First-principles data

| compound | case | functional | remark | result |
|---|---|---|---|---|
| InGaZnO4 in the amorphous phase | Ga atom (neighbours O at 1.89, 1.94, 1.97 and 1.97 Å; H at 1.69 Å; nearest metal In at 3.00 Å; 1.69 Å from the defect) at an O vacancy holding one H (charge +1; as H on metal; the missing O was bonded to 2 In, 1 Ga and 1 Zn; nearest metals Ga at 2.0 Å, In at 2.3 Å, Zn at 2.3 Å, In at 2.4 Å and Zn at 3.3 Å) | LAK on r2SCAN geometries | such values missed their lab check; a learned potential made the glass | ⁷¹Ga quadrupolar coupling constant C_Q -7.8 MHz; quadrupolar asymmetry parameter ηQ 0.73 |
| the aqueous cleavage of the Si-H bond of Si(GeH3)F2-H (a cluster model of SiGe) by OH⁻ | 3 further explicit waters, etchant at 1 mol/L, associative path | ωB97M-V/SMD//B3LYP-D4 | this method missed its lab check; no saddle was found, so a constrained structure stands in for it | Gibbs energy of activation for TS1 measured from the separated reactants (Si-O formation and H transfer, 25 °C) 37.4 kJ mol⁻¹ |